Relaxed structures from a DFT study of an O vacancy holding one H in amorphous In-Sb oxide (In:Sb = 5:1)

They can include metastable forms and reference structures, such as a clean host or a free molecule. Learned potentials proposed many of the starting structures, and made any amorphous part.

A periodic cell (HIn50O99Sb10, charge +1), relaxed in HSE06:
160
Lattice="12.8321 0 0 0 12.8321 0 0 0 12.8321" pbc="T T T"
O 7.915 1.033 0.042
O 8.879 5.631 0.147
O 8.825 10.196 0.313
In 4.552 12.361 0.276
In 4.46 2.659 0.489
O 11.832 10.18 0.648
Sb 12.37 12.059 0.553
O 5.702 5.221 0.694
O 6.139 10.719 0.658
O 0.784 3.55 0.833
In 2.964 9.658 0.761
In 10.508 6.714 1.298
O 5.422 1.087 1.455
In 11.663 2.85 1.509
H 8.003 3.151 1.504
In 1.157 5.53 1.547
O 12.678 7.181 1.451
O 6.708 7.912 1.499
In 1.803 1.764 1.694
In 7.404 5.851 1.68
In 4.741 7.029 1.743
O 0.985 12.642 1.715
O 3.522 11.401 1.81
Sb 8.339 1.506 1.952
O 3.269 3.24 1.959
O 11.34 4.84 2.08
In 9.729 10.723 2.102
O 3.035 6.076 2.159
O 1.419 10.006 2.217
O 11.274 12.131 2.191
O 8.342 12.447 2.327
O 10.495 8.677 2.494
In 12.553 8.947 2.527
O 10.124 1.845 2.649
In 6.346 9.955 2.572
O 4.149 8.947 2.65
O 9.003 6.277 2.896
O 0.088 2.012 3.069
Sb 2.041 11.711 3.061
O 2.848 0.626 3.361
O 5.698 5.744 3.438
O 8.262 9.982 3.4
In 5.006 0.787 3.487
In 3.868 4.51 3.452
O 7.228 1.711 3.573
O 5.826 11.697 3.807
In 11.596 0.403 3.944
In 10.42 4.939 3.914
O 1.71 4.831 3.973
In 9.191 8.208 4.115
O 0.525 11.864 4.294
O 4.54 2.633 4.442
O 5.976 8.75 4.366
In 7.805 12.116 4.477
O 0.171 8.725 4.637
Sb 4.144 9.325 4.602
O 2.841 10.726 4.553
In 0.675 3.129 4.696
O 9.999 12.075 4.733
O 10.755 6.817 4.761
O 9.415 3.486 4.983
O 11.864 4.178 5.266
O 3.105 7.954 5.393
In 6.051 6.123 5.507
O 10.542 9.361 5.513
In 7.581 2.635 5.561
In 2.251 6.048 5.641
O 7.955 7.441 5.627
O 11.719 1.57 5.711
O 4.109 4.893 5.672
In 0.816 10.386 5.849
O 7.251 0.616 6.014
Sb 11.845 7.834 5.97
O 8.199 10.748 6.098
O 2.046 3.086 6.184
Sb 4.023 2.864 6.318
In 6.809 9.178 6.338
O 4.796 9.948 6.339
O 0.353 6.441 6.418
Sb 10.123 11.084 6.425
Sb 10.715 3.123 6.485
O 7.443 4.831 6.462
O 4.06 0.926 6.661
O 12.049 11.405 6.715
O 5.892 2.875 6.878
In 8.973 6.218 7.061
O 5.554 7.427 7.063
O 2.274 10.383 7.273
O 9.024 2.516 7.352
O 10.585 7.435 7.414
O 12.754 8.817 7.419
O 10.449 4.774 7.491
O 10.132 12.778 7.491
In 5.966 0.463 7.6
O 1.294 0.798 7.69
O 2.842 6.578 7.722
In 3.598 8.701 7.678
In 12.132 0.441 7.805
In 2.855 12.297 7.796
O 11.99 2.748 7.992
O 3.53 3.253 8.192
O 9.906 10.238 8.205
In 1.403 2.766 8.335
In 0.906 6.994 8.431
O 7.314 9.076 8.358
In 7.114 3.977 8.489
O 4.759 11.93 8.521
In 8.806 0.862 8.704
O 7.538 11.987 8.681
O 8.089 6.145 8.932
In 3.519 5.089 9.033
In 11.179 8.699 8.958
O 6.913 1.823 9.056
O 1.018 4.766 9.13
In 6.317 7.321 9.055
In 11.629 4.669 9.239
O 5.599 5.237 9.222
Sb 8.288 10.348 9.393
O 2.008 8.508 9.467
O 4.668 8.688 9.583
O 12.177 6.896 9.767
O 2.284 11.901 9.809
O 12.336 0.521 9.998
O 9.346 8.787 10.234
In 4.968 10.973 10.257
O 9.586 1.731 10.408
O 1.88 2.463 10.419
O 10.184 5.228 10.565
O 12.143 9.545 10.613
In 1.31 10.247 10.565
O 9.167 11.424 10.717
O 7.497 3.833 10.832
O 6.84 10.142 10.836
O 11.929 3.217 10.881
O 3.685 5.778 10.966
In 8.987 6.819 10.954
In 3.279 7.786 11.022
In 1.655 0.554 11.135
In 6.711 1.818 11.147
O 6.849 7.112 11.227
Sb 11.244 1.375 11.336
In 5.762 5.119 11.419
O 5.902 12.712 11.435
O 5.091 3.081 11.512
In 0.967 3.947 11.486
In 9.331 3.856 11.753
In 12.704 7.555 11.82
In 10.432 9.971 11.829
O 3.735 10.778 11.889
O 1.677 8.723 12.133
O 0.903 11.654 12.092
O 0.985 5.838 12.219
O 10.649 7.702 12.292
O 10.833 12.447 12.252
In 6.41 8.819 12.439
In 7.718 11.799 12.351
O 2.988 1.102 12.803
O 12.687 1.215 12.774
O 10.324 2.447 12.813
O 4.372 8.187 12.792
